First-principles data

Compound  Case  Method  Remark  Segregation energy from its most stable site in bulk Rh (negative if bound) [eV]
nitrogen interfacial diffusion at the coincidence-lattice interface of Rh(111) against Si3N4(0001) in its β phase  matched at 25:3 surface cells, rotated by 30°, Si3N4 strained by 2% and 2%  DFT-r2SCAN  this method missed its lab check; an idealized interface  -1.44